When Hf₂ZrTiO₈ (Pmm2, #25) is calculated with PBE, the volume is 11.1 Å³ per atom.